Calculated properties

MnPtNi₂N in P4/mmm, parallel spin configuration | r²SCAN (remark: doubtful) | volume: 11.3 Å³/atom
ZrNbO4 in Pmmm | r²SCAN | volume: 12.4 Å³/atom
NpAu₂Ge₂ in I4/mmm | MACE-MPA-0 (machine-learned potential) (remark: not the ground state) | volume: 20.3 Å³/atom
C9H8BrNS in P-1, at 0.5 GPa | HSE06+D3 (remark: doubtful: the cells may differ in a second way, such as a distortion that only some of them made, so their differences needn't come from the stated change) | volume: 10.7 Å³/atom
KCaHf₂O₆ in Cmmm | GAM | volume: 14.0 Å³/atom
InSnTe in R3̄m | r²SCAN+D3(BJ) | volume: 36.0 Å³/atom
TaMo₃ in Immm, -1% uniaxial deformation along [001] | PBEsol | volume: 15.8 Å³/atom
Hf2NbMo3 in R-3m, -2% biaxial strain in the (0001) plane | PET-MAD-S 1.6 (machine-learned potential) | volume: 17.9 Å³/atom